SCAN predicts that orthorhombic BiInTi₆ (space group Amm2) has a D(E) averaged from about 0.4 eV below to about 0.4 eV above EF of 1.214 states/eV per atom.

r2SCAN meta-GGA predicts that rhombohedral Ga₃Co₄Mn (space group R-3m) (remark: doubtful: the average over energy may be far from the value at the Fermi level itself, and can even change the other way) has a D(E) averaged from about 0.4 eV below to about 0.4 eV above EF of 0.630 states/eV per atom and a spin polarization around the Fermi energy of 2.16 %.

BEEF-vdW predicts that Ti6Ga2C (space group P-62m) has a D(E) averaged from about 0.4 eV below to about 0.4 eV above EF of 0.925 states/eV per atom.

rMS-RPBEl predicts that monoclinic RhSb₃Se₄S₄ (space group C2/m) has a D(E) averaged from about 0.4 eV below to about 0.4 eV above EF of 0.381 states/eV per atom.

r2SCAN+SOC gives bismuth substituting for silicon (Bi_Si) (next to 6 Ti) in trigonal Ti₅WC₄Si₂ (space group P3m1) (1 out of 8) a D(E) averaged from about 0.4 eV below to about 0.4 eV above EF of 0.305 states/eV per atom.

N12 gives tetragonal GaLa₅Se₄ (space group I4/m) a D(E) averaged from about 0.4 eV below to about 0.4 eV above EF of 0.667 states/eV per atom.

v2-sregTM gives a neutral Hf vacancy (site 2 of 3) in Hf5Ga6 (space group Cmmm) (44-atom cell) a D(E) averaged from about 0.4 eV below to about 0.4 eV above EF of 0.499 states/eV per atom.

HISS predicts that a neutral Bi-on-Sn antisite in Hf4SnC2Bi (space group P-6m2) (32-atom cell) has a D(E) averaged from about 0.4 eV below to about 0.4 eV above EF of 0.329 states/eV per atom.